Calculated properties

SrCaHf2Sb4 [P2/m, No. 10] / hybrid DFT (HSE06) (remark: doubtful: it includes the strain energy of another functional's geometry) / energy of mixing from CaHfSb2 and SrHfSb2 in the R-3m structure: 5.334 meV/atom